First-principles data

Task: estimate the GGA-PBEsol result for the Sn_Ni× defect (site 3 of 4) in La3Ni8Sn (Cm) (36-atom cell).
Answer: mean density of states in a window of roughly ±0.4 eV centred on E_F 0.710 states/eV per atom

Q: What does vdW-DF-C09 give for SrInB2O6 (R-3)?
A: The mean density of states in a window of roughly ±0.4 eV centred on E_F is 0.469 states/eV per atom.

Q: What does GGA-PBEsol give for a neutral Co-on-Ti antisite (12-fold site) in Ti2NbCo3 (Imma) (24-atom cell)?
A: The mean density of states in a window of roughly ±0.4 eV centred on E_F is 0.934 states/eV per atom, the spin polarization near the Fermi level is 2.47 %, the M_tot per cell is 2.869 Bohr magnetons and the maximum local spin moment is 0.818 Bohr magnetons.

Task: estimate the r²SCAN result for MgScIr4Ga2 (P4/mmm).
Answer: mean density of states in a window of roughly ±0.4 eV centred on E_F 0.194 states/eV per atom

Q: What does EV93 give for the Ni_Pd× defect (next to 2 Fe, 4 Ni and 6 Pd) in FePd2Ni (P2/m) (32-atom cell)?
A: The mean density of states in a window of roughly ±0.4 eV centred on E_F is 0.961 states/eV per atom, the spin polarization near the Fermi level is -65.00 %, the M_tot per cell is 34.61 Bohr magnetons and the maximum local spin moment is 3.094 Bohr magnetons.

Q: What does HSE give for the Ga_Ni defect in Co2PdNi (P-6m2) (25% Ga) (remark: doubtful: the cell isn't fully relaxed)?
A: The mean density of states in a window of roughly ±0.4 eV centred on E_F is 0.364 states/eV per atom, the spin polarization near the Fermi level is -36.58 %, the M_tot per cell is 19.8 Bohr magnetons and the maximum local spin moment is 2.238 Bohr magnetons.

Q: What does HSE give for the Pt_Zr× defect in ZrPt6Cu (P4/mmm) (32-atom cell)?
A: The mean density of states in a window of roughly ±0.4 eV centred on E_F is 0.674 states/eV per atom.

Task: estimate the GGA-PBEsol result for CaMg2Zn9 (C2/m).
Answer: mean density of states in a window of roughly ±0.4 eV centred on E_F 0.279 states/eV per atom

Task: estimate the r²SCAN result for the Fe_Co defect in CoTe (P4/nmm) (1 in 16).
Answer: mean density of states in a window of roughly ±0.4 eV centred on E_F 0.714 states/eV per atom, spin polarization near the Fermi level -19.34 %, M_tot per cell 30.2 Bohr magnetons and maximum local spin moment 3.015 Bohr magnetons

Q: What does BEEF-vdW give for Zr8Ge2C3N3 (P-3m1)?
A: The mean density of states in a window of roughly ±0.4 eV centred on E_F is 0.310 states/eV per atom.

Task: estimate the r²SCAN result for ZrTiV2N4 (R-3m).
Answer: mean density of states in a window of roughly ±0.4 eV centred on E_F 0.635 states/eV per atom

Task: estimate the r²SCAN result for the Al_Zn defect (site 2 of 2) in ordered Mg0.2Zn0.8Rh (P4/mmm) (1 in 16) (remark: doubtful: the average over energy may be far from the value at the Fermi level itself, and can even change the other way).
Answer: mean density of states in a window of roughly ±0.4 eV centred on E_F 0.659 states/eV per atom

Q: What does GGA-PBEsol give for C15 YbCo2 (remark: doubtful)?
A: The mean density of states in a window of roughly ±0.4 eV centred on E_F is 2.658 states/eV per atom.

Q: What does HSE give for RuCo2Ni3Al6 (I4mm)?
A: The mean density of states in a window of roughly ±0.4 eV centred on E_F is 0.172 states/eV per atom, the spin polarization near the Fermi level is 13.37 % and the maximum local spin moment is 1.423 Bohr magnetons.

Q: What does r²SCAN give for UMoN4 (P4/mmm)?
A: The mean density of states in a window of roughly ±0.4 eV centred on E_F is 0.515 states/eV per atom and the highest zone-center phonon frequency of the computed cell is 725.1 cm⁻¹.

Task: estimate the HSE result for Sr2CaPd4Sb3 (C222).
Answer: mean density of states in a window of roughly ±0.4 eV centred on E_F 0.345 states/eV per atom